Q: What does r2SCAN give for an O atom (bonded to 2 In and 1 Zn; to 3 In and 1 Zn without the defect; 2.66 Å from the defect) at an O vacancy holding one H (charge +1; as H on metal; the missing O was bonded to 4 In; nearest metals In at 2.2 Å, In at 2.3 Å, In at 2.5 Å, In at 2.5 Å and Ga at 3.5 Å) in InGaZnO4 in a low-density amorphous state at 5.53 g/cm³ (remark: not checked against measurements; a learned potential made the glass; without the cell's charged background, about 0.2 eV higher per unit of positive charge; with the core hole its sign may differ)?
A: The O 1s binding energy shift without final-state effects, relative to the O average in the defect-free film is -0.01 eV and the initial-state O 1s core-level binding energy shift relative to the same atom in the defect-free structure is 0.35 eV.

Q: What does HSE06 ΔSCF on r2SCAN+rVV10 geometries give for a Co atom (in a molecule with no bond to the surface; bonded to 5 C and Co; one of 2 alike) of intact adsorbed dicobalt hexacarbonyl tert-butylacetylene on amorphous SiO2 with 4.1 OH per nm² (coverage 0.69 per nm²) (remark: not checked against measurements; one small patch, and a learned potential made the glass; the surface is metastable, as it has a lower form; less sure for a transition metal in a compound)?
A: The core-level Co 2p3/2 binding-energy shift (relative to Co bonded to 5 C and Co in gaseous CCTBA) is -0.61 eV.

Q: What does PBEsol + Landauer transport give for the (31-41) twin grain boundary in hcp ruthenium (remark: the same calculation in r2SCAN missed its lab check)?
A: The Sharvin-corrected specific resistance is 0.817 fΩ m², the mean electron reflectivity is 54.7 % and the Landauer conductance per unit area is 0.6691 ×10¹⁵ S/m².

Task: estimate the r2SCAN+rVV10 result for atomic Cl adsorbed on aminated monoclinic HfO2(001), with 3.8 bridging NH2 and 3.8 bridging OH per nm² (coverage 0.95 per nm²) (remark: the surface is metastable, as it has a lower form).
Answer: E_def(surface) 0.83 eV, adsorbate-surface interaction energy relative to the deformed fragments -2.40 eV, nonlocal dispersion contribution to the adsorption energy -0.15 eV, adsorption-induced change in zero-point energy 0.03 eV and ω_max of the adsorbate (harmonic) 239 cm-1

Task: estimate the PBEsol on rescaled r2SCAN geometries (VASP) result for interstitial Ar at the intrinsic stacking fault on (111) in Si in Fd-3m (charge 0, relative to its lowest site in the bulk) (remark: not checked against measurements).
Answer: relative energy of the site adjacent to 6 silicon atoms at a distance of 1.6 Å from the middle of the fault -1.571 eV

Task: estimate the r2SCAN on HSE06 geometries result for a complex of a C atom occupying a Si lattice site and an O interstitial in β-Si3N4 in P63/m (charge -1, spin 1/2, about C1 symmetry, nucleus: N with 3 Si at 1.74 Å, 2.77 Å from the atom with the most spin) (remark: this charge is never the stable one).
Answer: ¹⁴N nuclear quadrupole coupling constant -2.01 MHz and spin density integrated over the atom's Voronoi cell 0.057 electrons

Task: estimate the RPBE//r2SCAN+rVV10 result for the reaction Hf(MeCp)2Me(OMe) → Hf(MeCp)2(OMe)* + Me* (Hf(MeCp)2Me(OMe) = methoxo(methyl)bis(methylcyclopentadienyl)hafnium) on bare Mo(110) (1.12 nm² cell) (remark: r2SCAN+rVV10 missed its lab check on barriers; crowded by its periodic images; the adsorbed molecule has a nearly broken bond).
Answer: Ea from the adsorbed state 0.74 eV